Simulation summary

crystal  space group  case  method  density of states within about 0.2 eV of the Fermi level [states/eV per atom]
ScV2B6  P6/mmm  (10-10) surface, 13.6 Å film  MVS  0.261